DFT results

When rhombohedral Ba2AgSi [R3m, No. 160] is calculated with MACE-MPA-0 (machine-learned potential), the elastic tensor component C44 is 4.84 GPa and the Poisson's ratio (Voigt–Reuss–Hill average) is 0.284.